Task: estimate the r²SCAN+rVV10//rev-vdW-DF2 result for CuI adsorbate on the aluminum-terminated (001) face of θ-CuAl₂ (remark: the same calculation in rev-vdW-DF2 missed its lab check).
Answer: chemisorption or physisorption energy (negative if bound) -3.51 eV and formation energy referenced to solid Cu and gas-phase HI and H₂ -1.50 eV

Q: What does r²SCAN+rVV10 give for Zn/1H-WS₂ free-standing monolayer with two adjacent top-face S monovacancies (one Zn atom) (at its adsorption site for approach from above, sheet supercell of 79 atoms)?
A: The E_HOMO vs. vacuum level on the side with the atom is -5.21 eV and the LUMO energy referenced to vacuum at the atom-bearing face is -4.64 eV.

Task: estimate the PBEsol + Boltzmann transport with a constant mean free path result for WCoP (No. 62) (at the r2SCAN equilibrium geometry, lattice constants ordered b < a < c) (remark: not checked against measurements).
Answer: transverse ordinary magnetoresistance Δρ/ρ0 (three-axis mean, B × mean free path = 100 T·nm) 2.3 %, transverse ordinary magnetoresistance Δρ/ρ0 (three-axis mean, B × mean free path = 1000 T·nm) 51 %, orbital Δρ∥/ρ0 averaged over three axes at Bℓ = 100 T·nm 1.1 % and orbital Δρ∥/ρ0 averaged over three axes at Bℓ = 1000 T·nm 18 %

Q: What does rev-vdW-DF2//r²SCAN+rVV10 give for the reaction La(NH3)* + 3 Cl* → La vacancy + LaCl3(NH3)(g) at a top La atom (originally bonded to 8 Cl) on LaCl₃(101̄0) surface (in-plane supercell area: 1.96 nm2) (remark: not checked against measurements)?
A: The desorption energy of the etching product is 4.44 eV.